DFT results

Calculations on Cl6 Si1 Zn1 (space group P$\bar{3}$) with revTPSS (remark: doubtful: it includes the strain energy of another functional's geometry) yield an energy relative to the R$\bar{3}$ ordering of -31.79 meV atom⁻¹.